{"formula": "Na3YI6", "sg": "R3, No. 146", "xc": "r2SCAN+rVV10", "total magnetic moment per atom [Bohr magnetons per atom]": 0.00}
{"formula": "TlBiF6", "sg": "R-3, No. 148", "xc": "r2SCAN meta-GGA", "total magnetic moment per atom [Bohr magnetons per atom]": 0.00}
{"formula": "Ti2NbH", "sg": "I-4m2, No. 119", "xc": "r2SCAN meta-GGA", "total magnetic moment per atom [Bohr magnetons per atom]": 0.00}
{"formula": "Ag2GaSe2I", "sg": "Cc, No. 9", "xc": "r2SCAN+rVV10", "total magnetic moment per atom [Bohr magnetons per atom]": 0.00}
{"formula": "Cs2LiIrH6", "sg": "Fm-3m, No. 225", "xc": "r2SCAN meta-GGA", "total magnetic moment per atom [Bohr magnetons per atom]": 0.00}
{"formula": "PtTe", "sg": "R-3m, No. 166", "xc": "r2SCAN+rVV10", "total magnetic moment per atom [Bohr magnetons per atom]": 0.00}
{"formula": "PbO", "sg": "P4/nmm, No. 129", "xc": "HSE06 hybrid DFT", "total magnetic moment per atom [Bohr magnetons per atom]": 0.00}
{"formula": "Au3InSb2", "sg": "P63/mmc", "xc": "r2SCAN+rVV10", "total magnetic moment per atom [Bohr magnetons per atom]": 0.00}
{"formula": "Pb2DySbO6", "sg": "R3, No. 146", "xc": "r2SCAN meta-GGA", "remark": "4f moments left out", "total magnetic moment per atom [Bohr magnetons per atom]": 0.00}
{"formula": "Li4AgI", "sg": "R-3m, No. 166", "xc": "r2SCAN+rVV10", "total magnetic moment per atom [Bohr magnetons per atom]": 0.03}
{"formula": "PbGe3Se4", "sg": "Pm, No. 6", "xc": "optB86b-vdW", "total magnetic moment per atom [Bohr magnetons per atom]": 0.00}
{"formula": "Na2Zn2AsP", "sg": "P-6m2, No. 187", "xc": "r2SCAN meta-GGA", "total magnetic moment per atom [Bohr magnetons per atom]": 0.00}
{"formula": "Li3Mg2Pd3Ge3", "sg": "P3m1, No. 156", "xc": "DFT (PBEsol)", "total magnetic moment per atom [Bohr magnetons per atom]": 0.00}
{"formula": "AlGeSbTe", "sg": "P3m1", "xc": "r2SCAN meta-GGA", "total magnetic moment per atom [Bohr magnetons per atom]": 0.00}
{"formula": "Na2TlBO3", "sg": "Pmmn, No. 59", "xc": "r2SCAN meta-GGA", "total magnetic moment per atom [Bohr magnetons per atom]": 0.00}
{"formula": "TcO2F3", "sg": "P2_1/c, No. 14", "xc": "r2SCAN+rVV10", "total magnetic moment per atom [Bohr magnetons per atom]": 0.00}